| Formula | Space group | System | Functional | Electron affinity [eV] |
|---|---|---|---|---|
| GeSi3 | R3m | (11-20) surface, 5.8 Å film, hydrogen-capped | PBEsol | 3.37 |
| rhombohedral Sn<sub>2</sub>GeSi (11-20) surface | R3m, no. 160 | d<sub>slab</sub> = 4.3 Å, hydrogen termination | RPBE | 3.07 |